α-cristobalite SiO$_2$(101) slab with single (Q3) silanols at a coverage of 4.9 nm⁻², Sb atom (in C4H11N2Sb; bonded to 2 N, and to O of the surface) of the adsorbed product of the step O-Sb(NMe2)2* + H → O-Sb(NMe2)(NMeCH2)* + H2 (earlier: Sb(NMe2)3 binds at O-H and loses NMe2 as HNMe2), 0.61 nm⁻² coverage by r²SCAN+rVV10 (remark: the product may have lower forms) => minimum bond distance r$_{min}$(Sb–N) 2.03 Å, largest bond length d(Sb–N) 2.11 Å, Sb–O(surf) bond length 1.97 Å, vertical position with respect to the top non-H surface atom prior to adsorption 1.4 Å